{"compound": "a-SiO₂ (4.1 OH/nm²)", "system": "reaction AlHMe2 → AlC2H6* + H* (AlHMe2 = hydridodimethylaluminium), lateral cell area: 1.45 nm²", "method": "r²SCAN+rVV10", "remark": "not checked against measurements; one patch of a glass that a learned potential made; the slab has a lower form", "final-state energy with products adsorbed, relative to reactants at infinite separation [eV]": -2.22}
{"compound": "bare TiN(100)", "system": "reaction CCTBA → Co2(CO)5(C6H10)* + CO* (CCTBA = dicobalt hexacarbonyl tert-butylacetylene) at a full inhibitor layer of aniline (bound by aniline → C6H6N* + ½ H2; 4.5 per nm²), less one molecule per cell,, 1.78 nm² cell, gas at 10 Pa", "method": "transition-state theory on optB88-vdW//r²SCAN+rVV10", "remark": "not checked against measurements; the product can fall back, so it assumes a further step that takes 1 s; with estimated vibrations", "log10(net TOF / s⁻¹) at 150 °C, without competing reactions": -19.6, "log10(net TOF / s⁻¹) at 250 °C, without competing reactions": -18.8, "log10(net TOF / s⁻¹) at 350 °C, without competing reactions": -18.2}
{"compound": "Ru(0001) (clean surface)", "system": "reaction Rh(acac)3 → Rh(acac)2* + acac* (Rh(acac)3 = tris(acetylacetonato)rhodium) at a full inhibitor layer of aniline (bound by aniline → C6H6N* + ½ H2; 1.9 per nm²), 1.57 nm² supercell, gas pressure 10 Pa", "method": "transition-state theory on optB88-vdW//r²SCAN+rVV10", "remark": "not checked against measurements; with estimated vibrations", "log10(net TOF / s⁻¹) at 150 °C, without competing reactions": -17.4, "log10(net TOF / s⁻¹) at 250 °C, without competing reactions": -15.3, "log10(net TOF / s⁻¹) at 350 °C, without competing reactions": -15.1}
{"compound": "bare Cu(111)", "system": "reaction Ru(EtCp)(dmpd) → C14H19Ru* + H* (by C-H scission; Ru(EtCp)(dmpd) = (2,4-dimethylpentadienyl)(ethylcyclopentadienyl)ruthenium) at a full inhibitor layer of acetylacetone (enol) (bound by Hacac → C5H7O2* + ½ H2; 2.7 per nm²), less one molecule per cell,, 1.48 nm² cell", "method": "optB88-vdW//r²SCAN+rVV10", "remark": "not checked against measurements; the inhibitors move aside, over an unknown barrier", "ΔE_TS (vs. separated reactants) [eV]": 0.48, "E_a from the adsorbed state [eV]": 1.79, "change in transition-state energy on inhibition, inhibited minus uninhibited, most favourable site on each surface [eV]": 0.30, "final-state energy with products adsorbed, relative to reactants at infinite separation [eV]": -0.33}
{"compound": "Mo(110) (clean surface)", "system": "(tert-butylimido)tris(dimethylamido)tantalum adsorbed on a full inhibitor layer of aniline (bound by aniline → C6H6N* + ½ H2; 2.6 per nm²), 1.54 nm² supercell, gas pressure 10 Pa", "method": "transition-state theory on r²SCAN+rVV10", "remark": "not checked against measurements; with estimated vibrations", "lg θ_eq for molecular adsorption at 250 °C, with no reactions considered": -7.7}
{"compound": "hydroxylated hexagonal La2O3(0001), with 10.0 OH per nm²", "system": "reaction [C4H9S]* + Ru(tmm)(CO)3 → [C4H9S]Ru(tmm)(CO)2* + CO (Ru(tmm)(CO)3 = tricarbonyl(trimethylenemethane)ruthenium) at a full inhibitor layer of butanethiol (bound by BuSH + OH* → C4H9S* + H2O; 5.8 per nm²), 1.20 nm² cell, gas at 10 Pa", "method": "transition-state theory on HSE06-D3(BJ)//r²SCAN+rVV10", "remark": "not checked against measurements; from a constrained structure, not a true saddle; the slab has a lower form; the surface has many forms, and lower ones may exist; with estimated vibrations", "log10 of the forward rate constant from the adsorbed state (s⁻¹) at 250 °C": -48.6}
{"compound": "a-HfO₂ (6.7 OH/nm²)", "system": "reaction MoO2Cl2 → MoO2Cl* + Cl* at a full inhibitor layer of acetylacetone (enol) (bound by Hacac + OH* → C5H7O2* + H2O; 3.3 per nm²), less one molecule per cell,, 1.19 nm² supercell, gas pressure 10 Pa", "method": "transition-state theory on ωB97M-V//r²SCAN+rVV10", "remark": "not checked against measurements; from a constrained structure, not a true saddle; one patch of a glass that a learned potential made; the inhibitors move aside, over an unknown barrier; the product can fall back, so it assumes a further step that takes 1 s; the top may be a constrained point on the way into the layer; the top of the way in, as none of the reaction's own was located; with estimated vibrations", "log10(net TOF / s⁻¹) at 250 °C, without competing reactions": -0.7}
{"compound": "native cobalt oxide, modelled as wurtzite CoO(0001) with 5.7 bridging OH/nm²", "system": "reaction C4H9S* → C4H8 + SH* at a full inhibitor layer of butanethiol (bound by BuSH + OH* → C4H9S* + H2O; 5.7 per nm²), lateral cell area: 1.40 nm²", "method": "transition-state theory on HSE06-D3(BJ)//r²SCAN+rVV10", "remark": "r2SCAN+rVV10 missed its lab check on layers' densities and losses; a lower path may exist; a structure isn't fully relaxed", "log10(net TOF / s⁻¹) at 150 °C, without competing reactions": -15.0, "log10(net TOF / s⁻¹) at 250 °C, without competing reactions": -9.6, "log10(net TOF / s⁻¹) at 350 °C, without competing reactions": -5.8, "log10(net TOF / s⁻¹) at 450 °C, without competing reactions": -3.1}
{"compound": "amorphous Si3N4 with 4.3 NH2 and 4.3 NH per nm², carrying the product of N-H* + Ru(EtCp)(NC4H4) → N-Ru(EtCp)* + pyrrole", "system": "reaction Ru(EtCp)* + H2 → RuH(EtCp)* + H* (with that H on an atom that held the fragment), 1.16 nm² cell", "method": "HSE06-D3(BJ)//r²SCAN+rVV10", "remark": "not checked against measurements; a higher saddle may lie on the way; a lower path may exist; its edge-sharing tetrahedra may be unusually reactive; one patch of a glass that a learned potential made; the precursor's own reaction is doubtful; the slab has a lower form", "E_a from the adsorbed state [eV]": 0.92, "ΔE_TS (vs. separated reactants) [eV]": 0.79}
{"compound": "W(110) with a (2×1) overlayer of 0.5 ML O in threefold hollow sites", "system": "reaction Hf(NMe2)4 → Hf(NMe2)3* + NMe2* (Hf(NMe2)4 = tetrakis(dimethylamido)hafnium) at a full inhibitor layer of aniline (bound by aniline → C6H6N* + ½ H2; 3.5 per nm²), 1.70 nm² supercell, gas pressure 10 Pa", "method": "transition-state theory on r²SCAN+rVV10", "remark": "not checked against measurements; from a constrained structure, not a true saddle; the inhibitors move aside, over an unknown barrier; the product can fall back, so it assumes a further step that takes 1 s; with estimated vibrations", "log10(net TOF / s⁻¹) at 150 °C, without competing reactions": -27.8, "log10(net TOF / s⁻¹) at 250 °C, without competing reactions": -25.7, "log10(net TOF / s⁻¹) at 350 °C, without competing reactions": -24.8}
{"compound": "Co(0001) (clean surface)", "system": "reaction [C2H5O]* + MoCl5 → Cl* + [C2H5O]MoCl4* at a full inhibitor layer of ethanol (bound by EtOH → C2H5O* + ½ H2; 5.4 per nm²), less one molecule per cell,, 1.47 nm² supercell, gas pressure 10 Pa", "method": "transition-state theory on rev-vdW-DF2//r²SCAN+rVV10", "remark": "not checked against measurements; from a constrained structure, not a true saddle; its electronic state is in doubt; the reference layer relaxed to a lower form; with estimated vibrations", "Arrhenius activation energy for reaction from the adsorbed state (400 °C) [eV]": 1.24, "log10 of the forward rate constant from the adsorbed state (s⁻¹) at 400 °C": 3.9, "log10(k_rev/s⁻¹) at 400 °C": -0.6, "log10(forward TOF / s⁻¹) at 400 °C, without the back reaction": 3.7}
{"compound": "disordered RuO2 layer on Ru(0001), with 3.8 OH per nm² (a model of ruthenium's native oxide)", "system": "trichloro(cyclopentadienyl)hafnium adsorbed, 1.57 nm² cell", "method": "transition-state theory on r²SCAN+rVV10", "remark": "not checked against measurements; a structure isn't fully relaxed; includes a change of the surface's moments; one patch of a glass that a learned potential made", "molecular desorption activation energy from the local Arrhenius slope at 250 °C [eV]": 2.23, "log10 of the frequency factor for molecular desorption in s⁻¹ at 250 °C": 19.0, "log10 of the rate constant for non-dissociative desorption in s⁻¹ at 150 °C": -7.5, "log10 of the rate constant for non-dissociative desorption in s⁻¹ at 250 °C": -2.4, "log10 of the rate constant for non-dissociative desorption in s⁻¹ at 350 °C": 1.0, "log10 of the rate constant for non-dissociative desorption in s⁻¹ at 450 °C": 3.5}
{"compound": "bare Ru(0001) versus amorphous Si3N4 with 4.3 NH2 and 4.3 NH per nm²", "system": "initial uptake of bis(acetylacetonato)dioxomolybdenum with no inhibitor, precursor at 10 Pa", "method": "transition-state theory on optB88-vdW//r²SCAN+rVV10 (no better than guessing on published processes)", "remark": "r2SCAN+rVV10 missed its lab check on sticking probabilities; first steps on ideal surfaces, not a film's selectivity; one patch of a glass that a learned potential made; the slab has a lower form; this approach missed its lab check on selectivity; uptake on Ru(0001) may be too high; uptake on Si3N4 may be too low", "log10[uptake rate on Ru(0001) / uptake rate on Si₃N₄] at 150 °C": 0.1, "log10[uptake rate on Ru(0001) / uptake rate on Si₃N₄] at 250 °C": 0.8, "log10[uptake rate on Ru(0001) / uptake rate on Si₃N₄] at 350 °C": 1.7}
{"compound": "amorphous MoO₃ surface bearing 4.1 OH groups per square nanometer, a model of the native oxide on Mo metal", "system": "reaction C4H10O3P* + H2 → BuPO3H2 + H* at a full inhibitor layer of butylphosphonic acid (bound by BuPO3H2 + OH* → PC4H10O3* + H2O; 3.4 per nm²), lateral cell area: 1.46 nm²", "method": "rev-vdW-DF2//r²SCAN+rVV10", "remark": "r2SCAN+rVV10 missed its lab check on layers' densities and losses; from a constrained structure, not a true saddle; one patch of a glass that a learned potential made; the reference surface relaxed to a lower form", "E_a from the adsorbed state [eV]": 1.30, "ΔE_TS (vs. separated reactants) [eV]": 1.22}
{"compound": "AlN(0001) with three NH₂ and one NH₃ per four surface Al atoms", "system": "reaction Mo(PhEt)2 → Mo(PhEt)* + PhEt (Mo(PhEt)2 = bis(ethylbenzene)molybdenum), 1.00 nm² supercell, gas pressure 10 Pa", "method": "transition-state theory on r²SCAN+rVV10", "remark": "this method missed its lab check on sticking probabilities; a higher saddle may lie on the way; a lower path may exist; a structure isn't fully relaxed; an unconfirmed saddle; from a constrained structure, not a true saddle; the polar slab has an unscreened field", "log10(net TOF / s⁻¹) at 150 °C, without competing reactions": -13.7, "log10(net TOF / s⁻¹) at 250 °C, without competing reactions": -11.0, "log10(net TOF / s⁻¹) at 350 °C, without competing reactions": -9.2, "log10(net TOF / s⁻¹) at 450 °C, without competing reactions": -7.9}
{"compound": "hydroxylated monoclinic ZrO2(-111), with 4.5 bridging OH per nm², carrying the product of O-H* + Ru(PhEt)(Et-chd) → O-Ru(PhEt)(Et-chd·H)*", "system": "H2 adsorbed, lateral cell area: 1.33 nm²", "method": "r²SCAN+rVV10", "dipole moment change per cell upon adsorption (positive end outward = positive) [e Å]": 0.11, "ΔZPE for adsorption [eV]": 0.08, "entropy of adsorption in the harmonic approximation at 250 °C and 1 bar [J/(mol K)]": -94}
{"compound": "Si0.5Ge0.5(100), with OH on each dimer's Si and H on its Ge, on alternate sides of the row", "system": "reaction MoO2Cl2 → MoOCl2(H)* + O* (in which the surface's Si-Ge bond parts, with what it took from the surface in brackets, with further changes of bonds), 1.22 nm² cell", "method": "HSE06-D3(BJ)//r²SCAN+rVV10", "remark": "r2SCAN+rVV10 missed its lab check on barriers; one random arrangement of the alloy", "ΔE_TS (vs. separated reactants) [eV]": 0.01}
{"compound": "bare cubic TaN(100), distorted", "system": "reaction Mo(cht)(CO)3 → C10H7MoO3* + H* (by C-H scission, on the surface's metal atoms; Mo(cht)(CO)3 = tricarbonyl(cycloheptatriene)molybdenum), 1.54 nm² cell", "method": "RPBE//r²SCAN+rVV10", "remark": "r2SCAN+rVV10 missed its lab check on barriers; a structure isn't fully relaxed; its electronic state is in doubt; the ideal slab's distortion is peculiar to this cell", "ΔE_TS (vs. separated reactants) [eV]": 0.11}
{"compound": "bare C54-TiSi₂(001) slab", "system": "reaction Ru(PhEt)(Et-chd) → Ru(PhEt)* + Et-chd* (with further changes of bonds; Ru(PhEt)(Et-chd) = (1-ethyl-1,4-cyclohexadiene)(ethylbenzene)ruthenium), 1.57 nm² supercell, gas pressure 10 Pa", "method": "transition-state theory on optB88-vdW//r²SCAN+rVV10", "remark": "r2SCAN+rVV10 missed its lab check on sticking probabilities; a by-product's leaving isn't counted; a higher saddle may lie on the way; crowded by its periodic images; other bonds change too; the adsorbed molecule has a nearly broken bond; the product can fall back, so it assumes a further step that takes 1 s; the saddle may be that of another motion; the slab has a lower form", "log10(net TOF / s⁻¹) at 150 °C, without competing reactions": 0.6, "log10(net TOF / s⁻¹) at 250 °C, without competing reactions": 0.4, "log10(net TOF / s⁻¹) at 350 °C, without competing reactions": 0.3, "log10(net TOF / s⁻¹) at 450 °C, without competing reactions": 0.2}
{"compound": "ZnO(0001) (wurtzite, hydroxylated, bridging OH 5.6/nm²)", "system": "MoO2Cl2 adsorbed on a full inhibitor layer of butanethiol (bound by BuSH + OH* → C4H9S* + H2O; 5.5 per nm²), less one molecule per cell,, lateral cell area: 1.44 nm²", "method": "rev-vdW-DF2//r²SCAN+rVV10", "remark": "not checked against measurements; it binds more strongly between the inhibitors; the polar slab has an unscreened field", "molecular adsorption energy, E(surface + molecule) − E(surface) − E(molecule) [eV]": -0.31}
{"compound": "bare Ru(0001) versus hydroxylated hexagonal La2O3(0001), with 10.0 OH per nm²", "system": "initial uptake of tricarbonyl(2,3-dimethylbutadiene)ruthenium with no inhibitor, precursor pressure at the surface 10 Pa", "method": "transition-state theory on r²SCAN+rVV10 (no better than guessing on published processes)", "remark": "this method missed its lab check on sticking probabilities; first steps on ideal surfaces, not a film's selectivity; the limits are for a further step that takes 1 s or no time; the slab has a lower form; this approach missed its lab check on selectivity; uptake on Ru(0001) may be too high", "lower limit of log10 r_uptake(Ru(0001)) − log10 r_uptake(La₂O₃) at 150 °C": 4.0, "lower limit of log10 r_uptake(Ru(0001)) − log10 r_uptake(La₂O₃) at 250 °C": 4.5, "lower limit of log10 r_uptake(Ru(0001)) − log10 r_uptake(La₂O₃) at 350 °C": 4.8, "orders of magnitude by which uptake on Ru(0001) is faster than on La₂O₃ at 150 °C, upper limit": 5.7, "orders of magnitude by which uptake on Ru(0001) is faster than on La₂O₃ at 250 °C, upper limit": 8.6, "orders of magnitude by which uptake on Ru(0001) is faster than on La₂O₃ at 350 °C, upper limit": 10.5}
{"compound": "Si(100)-(2×1):OH,H (one pair per dimer, OH confined to one side of the dimer row)", "system": "reaction O-H* + RuCp2 → O-Ru(C5H5)* + CpH (RuCp2 = bis(cyclopentadienyl)ruthenium), lateral cell area: 1.18 nm²", "method": "HSE06-D3(BJ)//r²SCAN+rVV10", "remark": "not checked against measurements", "final-state energy with products adsorbed, relative to reactants at infinite separation [eV]": 0.68, "overall energy change of reaction from isolated reactants to isolated products [eV]": 2.26, "net reaction energy with reactants and products at infinite separation and the surface annealed [eV]": 1.78, "desorption energy of the gaseous by-product [eV]": 1.58}